First-principles data

Crystal	Space group	Functional	Remark	Result
AlTlHgSeTe<sub>3</sub>	P1	r2SCAN+D3(BJ)-ATM	doubtful	electron effective mass m* 0.23 m₀
SrPdAuSi2	I-4m2	hybrid DFT (HSE06)	without LO-TO splitting	maximum zone-center phonon frequency (no LO-TO splitting) 336 cm^-1
Ag2Bi2SeSF4	Amm2	DFT (PBEsol)	doubtful: the cell and its end members may not have kept one structure	mixing enthalpy with respect to Cmcm AgBiSF<sub>2</sub> and Cmcm AgBiSeF<sub>2</sub> 0.762 meV atom⁻¹
intermetallic LiTiRhSn	F-43m	DFT (LDA)	-	formation energy -0.7 eV per atom